Ge, substitutional Sn neighboring a Li interstitial, experimental lattice parameters, q = +1, point group C_2v
functional: RPBE
average distance between the defect Li and its 4 neighbouring Ge atoms in a supercell of 64 lattice sites sampled at a single k-point: 2.553 angstrom